r2SCAN+rVV10 with dielectric-dependent hybrid r2SCAN band edges gives InAs(110) on CuInSe$_{2}$(110) a VBM of the film relative to the substrate of 0.28 eV.

r2SCAN+rVV10 with HSE06 band edges predicts that triclinic HfZrO$_{4}$(101) [baddeleyite (-101)] on InGaN$_{2}$(110) [wurtzite (10-10)] has a VBM of the film relative to the substrate of -1.61 eV and a CBM of the film relative to the substrate of 2.17 eV.